DFT results

Crystal	Symmetry	Functional	Calculated band gap [eV]
CaBi2O(BO3)2	Pnma	DD-RSH-CAM with spin-orbit coupling	4.87
Al6 Cd2 Te11	C2	hybrid DFT (HSE06)	2.40